PBE0-D3(BJ)/SMD//B3LYP-D4 predicts that Si-Si bond breaking in Si(OH)2-Si by OH⁻/N(CH3)4⁺ in water, edge site, ten-atom Si cage with H termination, (100)-face cluster model (3 further explicit waters, etchant at 1 mol/L, its parts already together, associative path) (remark: this method missed its lab check) has an activation free energy at 25 °C (largest rise from the reactants or any earlier minimum) of 61.9 kJ/mol and a common logarithm of the transition-state theory (TST) rate per bond per second with 1 molar pre-associated etchant at 25 °C of 2.0.

GGA-PBEsol gives the RP-type layered perovskite Sr4Hf3O10 ((001) film at -2% biaxial strain, space group P21/c, the ideal Ruddlesden-Popper cell's axes a ≤ b, single domain at 0 K and fixed strain) (remark: not checked against measurements; the Ruddlesden-Popper cell can't hold tilts that may lower it) a lowest principal static k-value of 19.3, a middle eigenvalue of the static dielectric tensor of 26.3 and a largest principal component of the total (electronic + ionic) static dielectric tensor of 36.9.

PBE0-D3(BJ)//ωB97X-D3(BJ) predicts that the gas-phase protolysis Mo(NH2)2F4 + NH3 → Mo(NH2)3F3 + HF (remark: the same calculation in ωB97M-V missed its lab check on activation energies) has an activation enthalpy ΔH‡ at 298 K for the singlet pathway from isolated reactants of 44.9 kJ/mol.

HSE06 hybrid DFT gives La on Hf's site next to a vacancy of O in HfZrO4 [Pc] (polar orthorhombic phase, Hf and Zr in alternate (001) planes, charge 0, spin 1/2, on the O site with 2 Hf and 1 Zr at a mean 2.11 Å, about C1 symmetry, nucleus: O with 2 Hf at 2.12 to 2.24 Å and 2 Zr at 2.15 to 2.20 Å, 2.2 Å from the atom with the most spin) a Fermi contact hyperfine coupling a_iso of ¹⁷O of -10.4 MHz, an anisotropic ¹⁷O hyperfine coupling constant b (A∥ = a + 2b) of -1.42 MHz, a CQ(¹⁷O) of -1.23 MHz, an EFG asymmetry parameter η of 0.28, a site spin magnetisation (Voronoi-cell integration) of 0.011 electrons and a s-projected spin magnetization within the atom's PAW sphere of 0.001 electrons.

PBEsol on HSE06 geometries gives an O vacancy with added 2 H (charge +4; 0.5 Å into the amorphous InGaZn4O7 from the interface; nearest its centre are H at 0.6 Å, O at 1.0 Å and H at 1.5 Å) in a stack of bilayer of a-HfO2 on top of a-InGaZn4O7 (remark: atoms' shifts narrowly missed their lab check; one small model of the interface; includes a wider rearrangement of the stack; an unsure alignment; atoms move off their sites; the passivant doesn't stay bonded at the defect; the defect has rebonded away from its first site) a defect-induced O 1s BE shift in the initial-state approximation (one atom, 4.1 Å from the defect center) of 0.26 eV.

rev-vdW-DF2 predicts that the band of the C-H stretch of CH3 bonded to three Mo (one mode per cell) at the reacting site after the step AlMe2(OiPr) → AlMe(OiPr)* + Me* on clean (110) surface of molybdenum (1.1 nm² cell) (remark: the product may have lower forms) has a mean bond length ⟨r⟩ of the stretching bonds of 1.120 Å.

GGA-PBEsol gives the band of the bend of OH bonded to two Zn (the 3rd highest in wavenumber of 3 such; one mode per cell) at the reacting site before the step O-MoO2Cl* + H2O → O-MoO2(OH)* + HCl (earlier: MoO2Cl2 binds at O-H and loses Cl as HCl) on amorphous InGaZnO4 with 6.9 OH/nm² (1.2 nm² cell) (remark: such values missed their lab check in r2SCAN+rVV10; one small patch, and a learned potential made the glass) a harmonic normal-mode frequency of 898 cm-1.

ωB97M-V//ωB97X-D3(BJ) predicts that the gas-phase formation of Sn(CH3S)Cl and HCl from SnCl2 and CH3SH by protonolysis has a ratio of the Eckart tunneling-corrected to the uncorrected rate constant for the highest TS at 100 °C of 1, a ratio of the Eckart tunneling-corrected to the uncorrected rate constant for the highest TS at 200 °C of 1, a ratio of the Eckart tunneling-corrected to the uncorrected rate constant for the highest TS at 300 °C of 1 and a ratio of the Eckart tunneling-corrected to the uncorrected rate constant for the highest TS at 400 °C of 1.

binary-encounter-Bethe (BEB) theory on Hartree-Fock orbitals with an ωB97M-V threshold predicts that gaseous Co(CO)(NO)(CNMe) (name: carbonyl(methyl isocyanide)(nitrosyl)cobalt) (remark: not checked against measurements; its ionization threshold is unsure; spin-contaminated) has a peak total electron-impact ionisation cross-section of 14.0 Å² and an electron energy at which the ionization cross section peaks of 96 eV.

r2SCAN+rVV10 predicts that a surface Hf atom (bonded to 3 O and 4 F, and to O of the adsorbate; 2.1 Å below the adsorbate-free surface's top heavy atom) beside intact adsorbed H2O on fluorinated monoclinic HfO2(-111), with 18.3 F per nm² (coverage 0.76 per nm²) (remark: the surface is metastable, as it has a lower form; a bond of the surface opens) has a smallest bond length d(Hf–O) of 1.96 Å, a maximum Hf–O bond length of 2.29 Å, a smallest bond length d(Hf–F) of 2.04 Å, a maximum Hf–F bond length of 2.40 Å and a bond length between surface Hf and adsorbate O of 2.27 Å.

HSE06 hybrid DFT gives an H2O impurity (one molecule, intact or as two OH) in amorphous 1:1:4 In-Ga-Zn oxide (remark: a learned potential made the glass; not checked against measurements, and a related check on crystals missed) a standard deviation of the dissociation energy into two hydroxyls over sites next to voids of 0.40 eV.

r2SCAN on r2SCAN+rVV10 geometries gives a C atom (bonded to 3 F and C; C-F 1.33 to 1.35 Å, C-C 1.55 Å) of intact adsorbed hexafluoroacetylacetone (enol) on bare β-Ga2O3(010) (coverage 0.73 per nm²) (remark: the surface is metastable, as it has a lower form; at best metastable, as a reacted form is lower; a bond of the surface opens) a ground-state Bader charge of C of 1.86 e, a QTAIM charge of C in the presence of the core hole, including the hole's charge of 0.92 e and a Bader electron gain ΔN of the adsorbate in response to core ionization (overestimates the transferred charge) of 0.19.